amorphous Ga-Zn oxide (Ga:Zn = 2:1), Ga atom (bonded to 5 O; to 4 O without the defect; 2.52 Å from the defect) at interstitial H (charge -1; as a hydroxyl; nearest metals Ga at 2.3 Å, Zn at 2.4 Å, Ga at 2.5 Å, Ga at 2.5 Å and Zn at 2.7 Å) by LAK on r2SCAN geometries (remark: such values missed their lab check; a learned potential made the glass; metals trap two of the electrons; includes a lasting rearrangement of the glass) -> NQCC C_Q for Ga-71 -16.0 MHz
amorphous In-Ga-Zn-O (In:Ga:Zn = 3:2:1), Ga atom (bonded to 4 O; 3.15 Å from the defect) at interstitial H (charge -1; as H on metal; nearest metals Zn at 1.7 Å, Zn at 1.8 Å, Ga at 3.1 Å, Zn at 3.1 Å and Ga at 3.2 Å) by r²SCAN (remark: such values missed their lab check; a learned potential made the glass; usually not the lowest form at this charge) -> NQCC C_Q for Ga-71 10.5 MHz, quadrupolar asymmetry 0.71
amorphous InGaZnO4 (cooled at 3 K/ps), Ga atom (bonded to 4 O; 3.86 Å from the defect) at an O vacancy with one H 3.7 Å away (charge -1; as H on metal; the missing O was bonded to 1 In, 1 Ga and 2 Zn; the metals nearest to the vacant site are Ga at 1.2 Å, Ga at 1.7 Å, Ga at 2.8 Å, Zn at 3.0 Å and In at 3.3 Å) by LAK on r2SCAN geometries (remark: such values missed their lab check; a learned potential made the glass; it may ionize in a larger cell; metals trap two of the electrons, and in HSE06 such forms are almost never as stable as charge +1; the sign means little, as η is near 1) -> NQCC C_Q for Ga-71 -10.8 MHz
amorphous In-Ga-Zn-O (In:Ga:Zn = 5:1:3), Ga atom (bonded to 4 O at 1.81 to 1.89 Å) (the lower in coupling of 2 such), defect-free, quenched sample 5 by r2SCAN with semicore states (remark: such values missed their lab check; a learned potential made the glass) -> NQCC C_Q for Ga-71 -14.4 MHz